1. K2FeF6 (potassium iron fluoride) (C2/m): r2SCAN+U field gradient Vzz (K) -0.40 ×10²¹ V/m², field gradient's asymmetry (K) 0.24, quadrupole coupling size (K) 0.588 MHz, highest NQR line (K) 0.297 MHz, field gradient Vzz (Fe) -7.71 ×10²¹ V/m², field gradient's asymmetry (Fe) 0.17
2. BaCa2Ge3O9 (P-1): DFT (r2SCAN) electrons per atom (filled shells, Ba 5p) 5.9, band centre from the valence band top (filled shells, Ba 5p) -10.31 eV, electrons per atom (filled shells, Ge 4s) 0.5, band centre from the valence band top (filled shells, Ge 4s) -6.85 eV, electrons per atom (filled shells, Ge 4p) 1.0, band centre from the valence band top (filled shells, Ge 4p) -3.76 eV